Relaxed structures from a DFT study of interstitial H near the interface of pseudomorphic Ge on Si(001)

They can include metastable forms and reference structures, such as a clean host or a free molecule. Learned potentials proposed many of the starting structures, and made any amorphous part.

A periodic cell (Ge120HSi120, net moment 1 μB), relaxed in r2SCAN:
241
Lattice="12.174 0 0 0 12.174 0 0 0 33.8162" pbc="T T T"
Ge 7.91 0.608 0.714
Ge 11.563 1.825 0.714
Ge 3.041 3.042 0.715
Ge 6.693 4.26 0.714
Ge 10.344 5.477 0.715
Ge 1.821 6.696 0.714
Ge 5.473 7.912 0.714
Ge 9.125 9.13 0.714
Ge 0.604 10.347 0.714
Ge 4.257 11.565 0.715
Ge 12.172 0 2.178
Ge 3.651 1.218 2.178
Ge 7.304 2.435 2.177
Ge 10.956 3.652 2.177
Ge 2.433 4.869 2.176
Ge 6.084 6.087 2.176
Ge 9.735 7.304 2.176
Ge 1.213 8.522 2.177
Ge 4.866 9.738 2.178
Ge 8.519 10.956 2.178
Ge 1.825 0.609 3.634
Ge 5.479 1.827 3.634
Ge 9.131 3.043 3.634
Ge 0.609 4.26 3.634
Ge 4.259 5.478 3.634
Ge 7.91 6.695 3.634
Ge 11.561 7.913 3.634
Ge 3.039 9.13 3.634
Ge 6.692 10.348 3.634
Ge 10.346 11.565 3.634
Ge 6.088 0.001 5.094
Ge 9.741 1.219 5.094
Ge 1.22 2.436 5.093
Ge 4.871 3.653 5.093
Ge 8.522 4.87 5.092
Ge -0.001 6.087 5.092
Ge 3.649 7.304 5.092
Ge 7.301 8.521 5.093
Ge 10.954 9.739 5.094
Ge 2.433 10.957 5.094
Ge 7.915 0.609 6.553
Ge 11.568 1.827 6.553
Ge 3.046 3.044 6.553
Ge 6.697 4.261 6.553
Ge 10.349 5.478 6.552
Ge 1.824 6.695 6.553
Ge 5.475 7.912 6.552
Ge 9.128 9.13 6.553
Ge 0.607 10.348 6.553
Ge 4.261 11.566 6.551
Ge 0.003 0.001 8.014
Ge 3.657 1.219 8.012
Ge 7.309 2.437 8.012
Ge 10.961 3.654 8.013
Ge 2.437 4.87 8.012
Ge 6.087 6.088 8.011
Ge 9.739 7.303 8.01
Ge 1.216 8.522 8.012
Ge 4.869 9.74 8.01
Ge 8.523 10.957 8.012
Ge 1.83 0.611 9.473
Ge 5.483 1.827 9.472
Ge 9.135 3.044 9.473
Ge 0.613 4.262 9.474
Ge 4.263 5.479 9.473
Ge 7.915 6.694 9.472
Ge 11.564 7.913 9.473
Ge 3.044 9.133 9.471
Ge 6.696 10.347 9.47
Ge 10.35 11.566 9.473
Ge 6.092 0.001 10.93
Ge 9.745 1.219 10.933
Ge 1.226 2.437 10.934
Ge 4.876 3.655 10.931
Ge 8.526 4.87 10.932
Ge 0.001 6.088 10.932
Ge 3.655 7.308 10.93
Ge 7.308 8.522 10.928
Ge 10.958 9.739 10.932
Ge 2.437 10.958 10.933
Ge 7.917 0.609 12.392
Ge 11.572 1.827 12.393
Ge 3.051 3.046 12.393
Ge 6.699 4.264 12.394
Ge 10.351 5.476 12.394
Ge 1.83 6.701 12.39
Ge 5.486 7.913 12.39
Ge 9.133 9.131 12.393
Ge 0.612 10.349 12.394
Ge 4.267 11.568 12.393
Ge 7.306 2.437 13.848
Ge 2.443 4.877 13.846
Ge 9.74 7.302 13.849
Ge 4.879 9.739 13.848
Ge 0.005 0.001 13.853
Ge 3.664 1.22 13.854
Ge 10.963 3.652 13.853
Ge 6.095 6.093 13.854
Ge 1.22 8.522 13.853
Ge 8.528 10.958 13.851
Ge 1.834 0.61 15.309
Ge 5.49 1.824 15.317
Ge 9.129 3.046 15.305
Ge 0.618 4.269 15.304
Ge 4.267 5.483 15.308
Ge 7.919 6.704 15.318
Ge 11.566 7.91 15.309
Ge 3.056 9.129 15.305
Ge 6.706 10.351 15.315
Ge 10.353 11.567 15.314
Ge 9.733 1.222 16.767
Ge 1.231 2.445 16.762
Ge 4.874 3.657 16.769
Ge 8.525 4.87 16.77
Ge 0.003 6.087 16.773
Ge 3.657 7.307 16.775
Ge 7.316 8.532 16.785
Ge 10.953 9.732 16.769
Ge 2.453 10.955 16.765
Ge 6.108 12.172 16.785
Si 11.568 1.838 18.148
Si 7.938 0.594 18.206
Si 3.052 3.045 18.175
Si 6.697 4.263 18.173
Si 10.348 5.475 18.175
Si 1.829 6.698 18.178
Si 5.486 7.918 18.181
Si 9.137 9.158 18.205
Si 0.619 10.338 18.151
Si 4.275 11.569 18.18
Si 0.041 0.013 19.461
Si 3.668 1.223 19.533
Si 7.308 2.439 19.526
Si 10.96 3.649 19.532
Si 2.436 4.868 19.53
Si 6.088 6.087 19.533
Si 9.736 7.302 19.524
Si 1.22 8.524 19.532
Si 4.888 9.746 19.537
Si 8.605 10.985 19.592
Si 1.829 0.606 20.868
Si 5.489 1.831 20.891
Si 9.116 3.068 20.887
Si 0.613 4.252 20.893
Si 4.26 5.477 20.893
Si 7.91 6.707 20.895
Si 11.564 7.885 20.887
Si 3.052 9.132 20.893
Si 6.729 10.366 20.889
Si 10.575 11.642 21.067
H 11.844 12.061 22.005
Si 1.201 2.417 22.242
Si 2.41 10.95 22.242
Si 9.684 1.274 22.283
Si 4.862 3.65 22.253
Si 8.513 4.884 22.256
Si 12.173 6.071 22.254
Si 3.643 7.3 22.253
Si 7.288 8.528 22.253
Si 10.944 9.661 22.283
Si 6.071 12.172 22.251
Si 7.878 0.615 23.624
Si 11.542 1.833 23.612
Si 3.028 3.036 23.604
Si 6.687 4.262 23.614
Si 10.343 5.477 23.618
Si 1.82 6.692 23.616
Si 5.466 7.912 23.612
Si 9.106 9.11 23.625
Si 0.592 10.326 23.612
Si 4.239 11.559 23.602
Si 3.641 1.213 24.967
Si 7.289 2.44 24.984
Si 10.958 3.657 24.983
Si 2.428 4.863 24.97
Si 6.08 6.088 24.974
Si 9.731 7.296 24.985
Si 1.221 8.518 24.982
Si 4.859 9.74 24.97
Si 8.516 10.958 24.97
Si 12.156 12.168 24.957
Si 1.809 0.604 26.322
Si 5.462 1.826 26.336
Si 9.125 3.045 26.334
Si 0.604 4.267 26.34
Si 4.253 5.475 26.331
Si 7.905 6.688 26.34
Si 11.563 7.91 26.336
Si 3.043 9.124 26.34
Si 6.689 10.347 26.328
Si 10.343 11.565 26.332
Si 9.732 1.216 27.691
Si 1.21 2.431 27.688
Si 4.858 3.652 27.696
Si 8.512 4.864 27.7
Si 12.169 6.089 27.7
Si 3.65 7.3 27.697
Si 7.297 8.521 27.692
Si 10.95 9.738 27.691
Si 2.426 10.956 27.688
Si 6.079 12.172 27.69
Si 4.253 11.564 29.049
Si 7.906 0.607 29.05
Si 11.558 1.825 29.05
Si 3.033 3.041 29.053
Si 6.686 4.257 29.056
Si 10.341 5.476 29.055
Si 1.822 6.697 29.057
Si 5.475 7.91 29.055
Si 9.124 9.129 29.051
Si 0.602 10.347 29.05
Si 12.169 -0.001 30.411
Si 3.647 1.216 30.412
Si 7.298 2.431 30.413
Si 10.951 3.65 30.413
Si 2.428 4.868 30.413
Si 6.082 6.085 30.415
Si 9.733 7.304 30.412
Si 1.213 8.524 30.414
Si 4.863 9.739 30.411
Si 8.516 10.956 30.411
Si 1.821 0.608 31.772
Si 5.473 1.824 31.774
Si 9.125 3.041 31.773
Si 0.603 4.26 31.774
Si 4.255 5.477 31.773
Si 7.909 6.694 31.774
Si 11.559 7.913 31.772
Si 3.038 9.131 31.774
Si 6.69 10.347 31.771
Si 10.343 11.565 31.771
Si 9.736 1.216 33.128
Si 1.214 2.434 33.128
Si 4.866 3.651 33.128
Si 8.519 4.868 33.128
Si 12.169 6.087 33.128
Si 3.647 7.304 33.128
Si 7.299 8.521 33.127
Si 10.951 9.739 33.127
Si 2.431 10.957 33.129
Si 6.083 12.172 33.129

A periodic cell (Ge120HSi120, charge +1), relaxed in r2SCAN:
241
Lattice="12.174 0 0 0 12.174 0 0 0 33.8162" pbc="T T T"
Ge 7.912 0.612 0.722
Ge 11.564 1.83 0.722
Ge 3.043 3.047 0.722
Ge 6.694 4.264 0.722
Ge 10.346 5.482 0.723
Ge 1.824 6.7 0.723
Ge 5.477 7.917 0.723
Ge 9.129 9.135 0.723
Ge 0.608 10.352 0.723
Ge 4.26 11.57 0.723
Ge -0.001 0.004 2.184
Ge 3.652 1.221 2.184
Ge 7.304 2.438 2.183
Ge 10.956 3.655 2.183
Ge 2.434 4.873 2.183
Ge 6.086 6.09 2.184
Ge 9.738 7.308 2.184
Ge 1.216 8.525 2.184
Ge 4.869 9.742 2.184
Ge 8.521 10.96 2.184
Ge 1.826 0.61 3.638
Ge 5.479 1.827 3.638
Ge 9.131 3.044 3.638
Ge 0.609 4.261 3.638
Ge 4.261 5.479 3.638
Ge 7.913 6.697 3.638
Ge 11.565 7.914 3.638
Ge 3.043 9.131 3.638
Ge 6.696 10.349 3.638
Ge 10.348 11.566 3.638
Ge 6.087 0 5.095
Ge 9.739 1.218 5.095
Ge 1.218 2.435 5.095
Ge 4.87 3.652 5.095
Ge 8.523 4.87 5.095
Ge 0.001 6.087 5.095
Ge 3.652 7.305 5.096
Ge 7.305 8.522 5.096
Ge 10.957 9.74 5.096
Ge 2.435 10.957 5.095
Ge 7.914 0.606 6.551
Ge 11.566 1.824 6.551
Ge 3.045 3.042 6.551
Ge 6.697 4.259 6.551
Ge 10.35 5.476 6.551
Ge 1.827 6.694 6.551
Ge 5.479 7.911 6.551
Ge 9.131 9.129 6.552
Ge 0.61 10.346 6.552
Ge 4.261 11.563 6.551
Ge 3.653 1.214 8.008
Ge 7.305 2.432 8.008
Ge 10.958 3.649 8.009
Ge 2.436 4.867 8.008
Ge 6.089 6.084 8.008
Ge 9.742 7.302 8.008
Ge 1.219 8.52 8.009
Ge 4.871 9.737 8.009
Ge 8.523 10.954 8.01
Ge 0.001 12.172 8.009
Ge 1.828 0.605 9.466
Ge 5.479 1.821 9.464
Ge 9.132 3.038 9.464
Ge 0.611 4.256 9.465
Ge 4.263 5.474 9.464
Ge 7.917 6.69 9.463
Ge 11.567 7.909 9.466
Ge 3.046 9.126 9.466
Ge 6.697 10.344 9.466
Ge 10.35 11.561 9.466
Ge 9.741 1.213 10.923
Ge 1.22 2.431 10.924
Ge 4.87 3.646 10.921
Ge 8.524 4.863 10.922
Ge 0.003 6.082 10.922
Ge 3.655 7.3 10.923
Ge 7.308 8.516 10.92
Ge 10.959 9.735 10.924
Ge 2.437 10.952 10.923
Ge 6.088 12.17 10.923
Ge 7.915 0.602 12.379
Ge 11.568 1.82 12.379
Ge 3.046 3.038 12.381
Ge 6.697 4.251 12.375
Ge 10.351 5.47 12.376
Ge 1.83 6.687 12.379
Ge 5.485 7.905 12.377
Ge 9.132 9.123 12.379
Ge 0.612 10.341 12.379
Ge 4.262 11.561 12.38
Ge 3.655 1.212 13.84
Ge 7.305 2.427 13.837
Ge 10.96 3.646 13.837
Ge 2.438 4.863 13.841
Ge 6.086 6.074 13.832
Ge 9.741 7.295 13.834
Ge 1.223 8.513 13.835
Ge 4.879 9.732 13.832
Ge 8.523 10.949 13.836
Ge 0.005 12.168 13.836
Ge 1.828 0.604 15.295
Ge 5.481 1.821 15.296
Ge 9.131 3.039 15.289
Ge 0.61 4.254 15.294
Ge 4.265 5.47 15.296
Ge 7.914 6.675 15.282
Ge 11.57 7.898 15.286
Ge 3.056 9.114 15.283
Ge 6.698 10.343 15.295
Ge 10.352 11.556 15.287
Ge 9.742 1.209 16.746
Ge 7.293 8.497 16.738
Ge 10.962 9.727 16.743
Ge 2.46 10.945 16.738
Ge 1.222 2.431 16.76
Ge 4.871 3.644 16.761
Ge 8.522 4.858 16.758
Ge 0.004 6.079 16.759
Ge 3.657 7.296 16.758
Ge 6.088 12.169 16.761
Si 9.132 9.084 18.125
Si 0.638 10.31 18.126
Si 7.921 0.613 18.155
Si 11.558 1.822 18.153
Si 3.045 3.039 18.166
Si 6.696 4.256 18.164
Si 10.35 5.464 18.159
Si 1.833 6.683 18.16
Si 5.48 7.906 18.165
Si 4.264 11.56 18.168
Si 3.651 1.214 19.522
Si 7.293 2.427 19.525
Si 10.971 3.647 19.524
Si 2.442 4.864 19.522
Si 6.086 6.082 19.523
Si 9.74 7.287 19.519
Si 1.232 8.507 19.519
Si 4.872 9.735 19.522
Si 8.477 10.907 19.46
Si 0.068 12.161 19.46
Si 10.454 11.251 20.651
Si 1.835 0.598 20.897
Si 5.468 1.835 20.89
Si 9.103 3.125 20.866
Si 0.618 4.256 20.886
Si 4.261 5.48 20.889
Si 7.903 6.718 20.882
Si 11.583 7.867 20.872
Si 3.049 9.124 20.887
Si 6.691 10.348 20.896
H 10.04 0.31 21.562
Si 6.078 0.011 22.242
Si 1.223 2.436 22.244
Si 2.445 10.949 22.25
Si 4.864 3.66 22.254
Si 8.504 4.918 22.269
Si 0.01 6.067 22.258
Si 3.653 7.304 22.252
Si 7.295 8.528 22.255
Si 10.984 9.661 22.275
Si 9.634 1.532 22.486
Si 3.042 3.048 23.617
Si 6.682 4.276 23.621
Si 10.347 5.496 23.62
Si 1.828 6.701 23.616
Si 5.472 7.919 23.618
Si 9.117 9.136 23.615
Si 0.621 10.355 23.615
Si 4.262 11.569 23.617
Si 7.846 0.621 23.678
Si 11.612 1.874 23.677
Si 3.649 1.223 24.977
Si 7.276 2.472 25.016
Si 10.956 3.697 25.017
Si 2.433 4.877 24.98
Si 6.081 6.1 24.985
Si 9.738 7.319 24.985
Si 1.217 8.527 24.981
Si 4.868 9.745 24.979
Si 8.528 10.96 24.99
Si 12.167 12.17 24.989
Si 1.825 0.615 26.34
Si 4.256 5.488 26.343
Si 7.91 6.705 26.342
Si 11.565 7.926 26.343
Si 3.042 9.14 26.34
Si 6.691 10.354 26.341
Si 5.455 1.839 26.361
Si 9.125 3.057 26.356
Si 0.619 4.285 26.361
Si 10.345 11.575 26.353
Si 6.085 0.007 27.703
Si 9.736 1.228 27.709
Si 1.214 2.442 27.703
Si 4.858 3.668 27.713
Si 8.517 4.885 27.71
Si -0.001 6.107 27.713
Si 3.648 7.314 27.702
Si 7.303 8.53 27.703
Si 10.956 9.746 27.707
Si 2.432 10.963 27.702
Si 7.909 0.616 29.064
Si 11.564 1.835 29.065
Si 3.036 3.052 29.069
Si 6.691 4.271 29.066
Si 10.346 5.49 29.067
Si 1.826 6.71 29.069
Si 5.475 7.921 29.061
Si 9.127 9.138 29.064
Si 0.608 10.357 29.064
Si 4.258 11.572 29.062
Si 12.172 0.008 30.423
Si 3.65 1.224 30.423
Si 7.301 2.443 30.423
Si 10.954 3.661 30.423
Si 2.429 4.879 30.426
Si 6.083 6.097 30.424
Si 9.736 7.314 30.425
Si 1.216 8.533 30.427
Si 4.867 9.746 30.422
Si 8.519 10.964 30.423
Si 1.825 0.615 31.783
Si 5.476 1.832 31.783
Si 9.128 3.05 31.782
Si 0.605 4.269 31.785
Si 4.258 5.485 31.783
Si 7.91 6.703 31.783
Si 11.563 7.921 31.784
Si 3.043 9.138 31.785
Si 6.693 10.354 31.782
Si 10.346 11.572 31.782
Si 6.085 0.006 33.137
Si 9.737 1.223 33.136
Si 1.216 2.441 33.137
Si 4.868 3.658 33.137
Si 8.52 4.875 33.137
Si 12.171 6.094 33.139
Si 3.65 7.31 33.138
Si 7.302 8.528 33.137
Si 10.955 9.746 33.138
Si 2.434 10.963 33.139

A periodic cell (Ge120HSi120, net moment 1 μB), relaxed in r2SCAN:
241
Lattice="12.174 0 0 0 12.174 0 0 0 33.8162" pbc="T T T"
Ge 7.921 0.612 0.722
Ge 11.572 1.829 0.72
Ge 3.05 3.047 0.721
Ge 6.703 4.264 0.722
Ge 10.354 5.481 0.72
Ge 1.833 6.699 0.721
Ge 5.486 7.916 0.723
Ge 9.14 9.132 0.724
Ge 0.616 10.351 0.721
Ge 4.27 11.571 0.725
Ge 0.004 0.002 2.183
Ge 3.657 1.222 2.185
Ge 7.309 2.437 2.183
Ge 10.96 3.653 2.182
Ge 2.438 4.872 2.183
Ge 6.091 6.089 2.184
Ge 9.745 7.305 2.185
Ge 1.221 8.523 2.183
Ge 4.874 9.742 2.184
Ge 8.526 10.958 2.183
Ge 1.829 0.61 3.638
Ge 5.482 1.829 3.639
Ge 9.134 3.045 3.638
Ge 0.612 4.261 3.637
Ge 4.264 5.479 3.638
Ge 7.917 6.697 3.639
Ge 11.569 7.913 3.639
Ge 3.047 9.131 3.638
Ge 6.699 10.349 3.639
Ge 10.351 11.566 3.638
Ge 6.087 0 5.096
Ge 9.739 1.217 5.096
Ge 1.217 2.435 5.096
Ge 4.87 3.653 5.097
Ge 8.522 4.869 5.097
Ge 0.001 6.086 5.096
Ge 3.652 7.305 5.096
Ge 7.304 8.522 5.096
Ge 10.957 9.739 5.096
Ge 2.434 10.956 5.095
Ge 7.912 0.608 6.553
Ge 11.564 1.825 6.553
Ge 3.043 3.043 6.553
Ge 6.695 4.261 6.553
Ge 10.347 5.478 6.553
Ge 1.825 6.695 6.553
Ge 5.478 7.913 6.553
Ge 9.129 9.131 6.553
Ge 0.608 10.348 6.552
Ge 4.26 11.564 6.552
Ge 3.647 1.214 8.009
Ge 7.3 2.433 8.011
Ge 10.952 3.65 8.011
Ge 2.431 4.868 8.011
Ge 6.083 6.086 8.011
Ge 9.734 7.303 8.01
Ge 1.213 8.52 8.01
Ge 4.866 9.738 8.011
Ge 8.518 10.955 8.012
Ge 12.169 12.172 8.011
Ge 1.82 0.607 9.467
Ge 5.472 1.821 9.466
Ge 9.126 3.041 9.468
Ge 0.603 4.259 9.467
Ge 4.256 5.476 9.467
Ge 7.908 6.694 9.468
Ge 11.559 7.913 9.466
Ge 3.038 9.128 9.466
Ge 6.691 10.346 9.468
Ge 10.343 11.564 9.469
Ge 9.731 1.215 10.927
Ge 1.208 2.432 10.925
Ge 4.859 3.646 10.922
Ge 8.513 4.866 10.926
Ge 12.163 6.085 10.923
Ge 3.644 7.301 10.925
Ge 7.297 8.518 10.926
Ge 10.949 9.737 10.927
Ge 2.426 10.953 10.925
Ge 6.079 12.171 10.927
Ge 7.904 0.605 12.384
Ge 11.556 1.823 12.384
Ge 3.032 3.04 12.382
Ge 6.684 4.252 12.377
Ge 10.339 5.475 12.383
Ge 1.813 6.696 12.378
Ge 5.469 7.909 12.382
Ge 9.122 9.127 12.383
Ge 0.6 10.345 12.384
Ge 4.25 11.561 12.382
Ge 3.638 1.213 13.839
Ge 7.291 2.431 13.841
Ge 10.944 3.649 13.842
Ge 2.414 4.869 13.834
Ge 6.07 6.075 13.833
Ge 9.729 7.3 13.842
Ge 1.206 8.518 13.842
Ge 4.856 9.735 13.84
Ge 8.51 10.952 13.842
Ge 12.163 12.171 13.843
Ge 1.814 0.605 15.299
Ge 5.462 1.823 15.293
Ge 9.117 3.039 15.297
Ge 0.594 4.258 15.297
Ge 4.236 5.48 15.285
Ge 7.897 6.679 15.284
Ge 11.555 7.908 15.299
Ge 3.031 9.127 15.3
Ge 6.682 10.342 15.294
Ge 10.337 11.558 15.297
Ge 4.836 3.654 16.742
Ge 7.281 8.5 16.739
Ge 9.722 1.21 16.756
Ge 1.202 2.431 16.76
Ge 8.506 4.864 16.759
Ge 12.161 6.082 16.763
Ge 3.636 7.299 16.761
Ge 10.943 9.733 16.761
Ge 2.421 10.953 16.763
Ge 6.068 12.169 16.754
Si 6.656 4.268 18.136
Si 9.104 9.099 18.136
Si 7.894 0.601 18.153
Si 11.548 1.821 18.159
Si 3.025 3.042 18.165
Si 10.335 5.471 18.167
Si 1.812 6.692 18.168
Si 5.464 7.907 18.161
Si 0.595 10.345 18.168
Si 4.247 11.563 18.167
Si 12.16 0.003 19.52
Si 3.633 1.216 19.522
Si 7.255 2.441 19.48
Si 10.951 3.643 19.52
Si 2.425 4.867 19.526
Si 6.075 6.084 19.518
Si 9.729 7.298 19.521
Si 1.205 8.52 19.524
Si 4.853 9.733 19.519
Si 8.483 10.919 19.48
Si 9.068 3.078 20.819
Si 10.313 11.499 20.818
Si 1.81 0.602 20.889
Si 5.463 1.825 20.882
Si 0.598 4.263 20.89
Si 4.256 5.478 20.886
Si 7.905 6.69 20.884
Si 11.555 7.911 20.886
Si 3.031 9.126 20.885
Si 6.678 10.337 20.88
Si 9.403 1.106 21.993
Si 1.3 2.464 22.243
Si 4.901 3.664 22.246
Si 3.651 7.305 22.248
Si 7.295 8.517 22.244
Si 2.413 10.949 22.248
Si 6.034 12.155 22.238
Si 8.53 4.872 22.251
Si 0.007 6.093 22.25
Si 10.94 9.735 22.252
H 10.658 1.52 22.925
Si 7.829 0.58 23.615
Si 3.094 3.062 23.62
Si 6.715 4.27 23.611
Si 10.361 5.482 23.607
Si 1.832 6.701 23.615
Si 5.476 7.913 23.611
Si 9.12 9.124 23.609
Si 0.597 10.345 23.607
Si 4.228 11.555 23.613
Si 11.915 1.942 23.877
Si 3.663 1.219 24.977
Si 7.315 2.442 24.969
Si 10.986 3.718 25.04
Si 2.448 4.88 24.978
Si 6.096 6.091 24.975
Si 9.746 7.306 24.974
Si 1.222 8.527 24.975
Si 4.871 9.74 24.973
Si 8.528 10.954 24.969
Si 0.059 12.138 25.04
Si 5.493 1.827 26.335
Si 9.14 3.041 26.338
Si 4.273 5.485 26.339
Si 7.922 6.698 26.335
Si 11.572 7.919 26.337
Si 3.051 9.134 26.339
Si 6.702 10.35 26.333
Si 10.35 11.573 26.338
Si 1.871 0.602 26.377
Si 0.642 4.297 26.376
Si 6.101 0.002 27.698
Si 9.752 1.222 27.703
Si 1.232 2.442 27.708
Si 4.88 3.655 27.696
Si 8.532 4.872 27.696
Si 0.021 6.117 27.726
Si 3.663 7.311 27.701
Si 7.315 8.526 27.695
Si 10.967 9.745 27.697
Si 2.47 10.95 27.727
Si 7.925 0.612 29.059
Si 11.579 1.832 29.063
Si 3.057 3.048 29.065
Si 6.706 4.264 29.057
Si 10.358 5.484 29.06
Si 1.846 6.715 29.078
Si 5.491 7.919 29.059
Si 9.141 9.135 29.057
Si 0.622 10.353 29.061
Si 4.29 11.564 29.077
Si 0.011 0.004 30.42
Si 3.666 1.221 30.423
Si 7.314 2.438 30.418
Si 10.966 3.658 30.419
Si 2.446 4.876 30.423
Si 6.097 6.09 30.417
Si 9.747 7.309 30.418
Si 1.232 8.536 30.431
Si 4.891 9.739 30.431
Si 8.533 10.959 30.419
Si 1.837 0.613 31.78
Si 5.49 1.831 31.782
Si 9.139 3.047 31.779
Si 0.618 4.265 31.779
Si 4.272 5.484 31.781
Si 7.922 6.699 31.78
Si 11.574 7.917 31.78
Si 3.058 9.141 31.788
Si 6.713 10.349 31.788
Si 10.358 11.568 31.779
Si 6.097 0.003 33.137
Si 9.747 1.22 33.134
Si 1.225 2.439 33.134
Si 4.878 3.656 33.136
Si 8.529 4.872 33.134
Si 0.007 6.09 33.135
Si 3.661 7.309 33.137
Si 7.316 8.522 33.14
Si 10.964 9.742 33.136
Si 2.445 10.964 33.141
